DFT results

When Sc3GaAl2N6 (Amm2) (+2.4% biaxial strain in the (100) plane) is calculated with PET-OMat-S+D3(BJ) (machine-learned potential), the energy relative to the unstrained cell is 14.27 meV/atom and the mean in-plane stress, positive in tension is 7.589 GPa.

We ran SevenNet-l3i5 (machine-learned potential) on NaFe4Sb12 (Im-3) (+1.5% biaxial strain in the (001) plane) and found that its energy relative to the unstrained cell is 4.730 meV/atom and its mean in-plane stress, positive in tension is 2.142 GPa.

We ran PET-MAD-S 1.6+D3(BJ) (machine-learned potential) on ordered In0.5Ga0.5Se (R3m) (+1% biaxial strain in the (0001) plane) and found that its energy relative to the unstrained cell is 1.699 meV/atom and its mean in-plane stress, positive in tension is 0.956 GPa.

We ran DFT-r2SCAN on 4H-carborundum (P6_3mc) (-0.75% biaxial strain in the (0001) plane) and found that its energy relative to the unstrained cell is 2.363 meV/atom and its mean in-plane stress, positive in tension is -4.813 GPa.

We ran MACE-MPA-0 (machine-learned potential) on FeCoPt (C2/m) (+2% biaxial strain in the (100) plane) and found that its energy relative to the unstrained cell is 10.65 meV/atom and its mean in-plane stress, positive in tension is 6.297 GPa.

We ran DFT-PBE on SnSi5C6 (P3m1) (-4.5% biaxial strain in the (0001) plane) and found that its energy relative to the unstrained cell is 80.61 meV/atom and its mean in-plane stress, positive in tension is -27.25 GPa.

When GeSi2N4 (R3m) (+3.6% biaxial strain in the (11-20) plane, other dimensions held) is calculated with SevenNet-0 (machine-learned potential), the energy relative to the unstrained cell is 47.05 meV/atom and the mean in-plane stress, positive in tension is 20.59 GPa.

We ran PET-MAD-S 1.6 (machine-learned potential) on LiRh3 (Imm2) (-0.8% biaxial strain in the (100) plane) and found that its energy relative to the unstrained cell is 1.722 meV/atom and its mean in-plane stress, positive in tension is -2.627 GPa.

We ran PET-OMAD-S+D3(BJ) (machine-learned potential) on cubic antiperovskite lithium oxide chloride (+1.5% biaxial strain in the (111) plane) and found that its energy relative to the unstrained cell is 2.147 meV/atom and its mean in-plane stress, positive in tension is 2.139 GPa.

We ran GFN1-xTB (tight binding) on ordered Sn0.25Si0.25Ge0.5 (Pmm2) (-3% biaxial strain in the (010) plane) and found that its energy relative to the unstrained cell is 12.80 meV/atom and its mean in-plane stress, positive in tension is -2.329 GPa.

We ran DFT-PBE on ScAlIn2N4 (P2/m) (+2% biaxial strain in the (001) plane) and found that its energy relative to the unstrained cell is 11.15 meV/atom and its mean in-plane stress, positive in tension is 7.441 GPa.

When LiMg2 (P63/mmc) (+1% uniaxial strain along [0001]) is calculated with DFT-PBEsol, the energy relative to the unstrained cell is 0.491 meV/atom and the uniaxial stress, positive in tension is 0.743 GPa.